{"compound": "Ba2Pd5P", "space_group": "I4mm", "method": "DFT (r2SCAN)", "reflectance (450 nm) [%]": 39, "reflectance (550 nm) [%]": 45, "reflectance (633 nm) [%]": 46, "reflectance (650 nm) [%]": 47}